{"formula": "rock-salt PbSe", "case": "+1% biaxial strain in the (110) plane", "experimental value": "unstrained PbSe (NaCl type, Fm-3m): zone-centre TO phonon = 44 cm⁻¹ (77 K)", "xc": "rev-vdW-DF2", "remark": "without LO-TO splitting", "top zone-centre optical mode [cm⁻¹]": 49}
{"formula": "CoPt₃O₆", "sg": "Cmmm, orthorhombic", "case": "at 2 GPa", "xc": "AM05+U+SOC", "remark": "not the ground state", "net magnetic moment μ [μB/atom]": 0.30}
{"formula": "BaAuSn", "sg": "P6₃/mmc, hexagonal", "case": "+0.75% biaxial strain in the (11-20) plane", "xc": "HSE06", "theoretical bandgap [eV]": 0.00}
{"formula": "GeSi₂", "sg": "I4₁/amd, tetragonal", "case": "+0.8% biaxial strain in the (001) plane", "xc": "HSEsol", "theoretical bandgap [eV]": 0.86}
{"formula": "CoSiO₃", "sg": "Pmma, orthorhombic", "xc": "PBEsol+DMFT", "largest long-lived d-shell local moment in the paramagnetic state [μ_B]": 2.885, "largest unscreened (instantaneous) d-shell local moment [μ_B]": 2.909}
{"formula": "K₂Na₂HgAs₂", "sg": "R-3m, rhombohedral", "xc": "PBEsol", "harmonic mean of the directional hole effective masses [m_0]": 1.083, "isotropic shear modulus μ (Hill approximation) [GPa]": 6.79, "Young's modulus (Voigt–Reuss–Hill average) [GPa]": 18.12, "c11 [GPa]": 30.51, "c12 [GPa]": 9.48}
{"formula": "ordered CsK₁.₅Na₀.₅H₂F", "sg": "C2, monoclinic", "xc": "HSE06", "theoretical minimum direct band gap [eV]": 4.291}
{"formula": "Nb₂W₃Ta₄", "sg": "P-3m1, trigonal", "case": "on the lattice of Nb2W3Mo4", "xc": "PBEsol", "remark": "without LO-TO splitting", "top zone-centre optical mode [cm⁻¹]": 246}
{"formula": "Ti₄GaSn", "sg": "P-6m2, hexagonal", "xc": "optB88-vdW", "ΔH_f [eV/atom]": -0.32}
{"formula": "PbSn₄Te₅", "sg": "R-3m, rhombohedral", "xc": "r2SCAN", "cell volume per atom [Å3/atom]": 32.9}
{"formula": "B2NP", "sg": "P3m1", "case": "+3% biaxial strain in the (10-10) plane", "xc": "HSEsol", "cell volume per atom [Å3/atom]": 9.0}
{"formula": "ordered NaGaS₁.₅Se₀.₅", "sg": "C2, monoclinic", "xc": "HSE06", "theoretical bandgap [eV]": 3.53}
{"formula": "AlNbO₄", "sg": "P2/c, monoclinic", "xc": "PBEsol", "polarization-averaged long-wavelength refractive index": 2.246}
{"formula": "Pt₃Se₂S₆", "sg": "P1, triclinic", "xc": "HSE06", "N(E) within ~0.4 eV of E_F [states/eV per atom]": 0.277}
{"formula": "Ir₂PtCuAl₂", "sg": "C2, monoclinic", "xc": "HSE03+SOC", "cell volume per atom [Å3/atom]": 13.8}
{"formula": "IrSnTe4", "sg": "C2/m", "xc": "PBEsol", "ΔH_f [eV/atom]": -0.22}
{"formula": "CuRh₃Al₄", "sg": "Pmmm, orthorhombic", "xc": "WC", "ΔH_f [eV/atom]": -0.85}
{"formula": "MgZnSe2", "sg": "I-42d", "xc": "PBEsol", "polarization-averaged long-wavelength refractive index": 2.421}
{"formula": "Ti4SnS5Se5", "sg": "P3m1", "xc": "rVV10", "cell volume per atom [Å3/atom]": 22.0}
{"formula": "chalcopyrite MgSiAs₂", "case": "-2% biaxial strain in the (110) plane", "xc": "PBEsol", "remark": "without LO-TO splitting", "top zone-centre optical mode [cm⁻¹]": 402}
{"formula": "B2 TiAl", "xc": "optB86b-vdW", "N(E) within ~0.2 eV of E_F [states/eV per atom]": 1.161, "average Fermi velocity [10⁵ m/s]": 2.686}
{"formula": "In₄Ga₂AlAsSb₆", "sg": "Cm, monoclinic", "xc": "PET-MAD-S 1.6 (machine-learned potential)", "cell volume per atom [Å3/atom]": 31.3}
{"formula": "ordered In₀.₈Ga₀.₂P₀.₂As₀.₈", "sg": "Imm2, orthorhombic", "case": "-1.6% uniaxial strain along [010]", "xc": "r2SCAN", "lowest optical-branch frequency at the BZ center (negative for an imaginary mode) [cm⁻¹]": 44.94}
{"formula": "Na2BaO2", "sg": "P-3m1", "xc": "MACE-MPA-0 (machine-learned potential)", "lowest optical-branch frequency at the BZ center (negative for an imaginary mode) [cm⁻¹]": 100.3}